DFT results

Crystal, System, Functional, Remark, Segregation energy relative to a substitutional site in bulk Mo (negative = favorable segregation) [eV]
Si-doped Σ11 (332)[11̄0] symmetric tilt grain boundary in bcc Mo, "solute at the most compressed Mo site of the GB, 1 atom per 0.93 nm²", DFT (r2SCAN), this method missed its lab check, 0.14
P segregant at the N-terminated Mo(110)/TiN(111) coincidence interface, "most open Mo site substituted (one solute per 0.98 nm²), 14:13 commensurate cells, misorientation 0.8°, TiN strains 0.2% and -2.7%", DFT (r2SCAN), "not checked against measurements; an idealized interface, with no sites tried inside the TiN", -0.42